First-principles data

ZrHfGe2O8 in I-4, Bi atom occupying a Ge lattice site (Bi_{Ge}) (site 2 of 2), on 1 of 4 sublattice sites | PET-OMat-S (machine-learned potential) | substitution energy: 3.4 eV
Zr3C2 (zirconium carbide) in R-3c, (0001)-oriented surface, thickness t = 8.0 Å | LDA | work function: 4.6 eV
face-centered tetragonal indium(001), thickness t = 15.7 Å | PBEsol | density of states within about 0.2 eV of the Fermi level: 0.472 states/eV per atom
eta-carbide-type Pd2Zr4O | PBEsol | formation energy: -1.2 eV per atom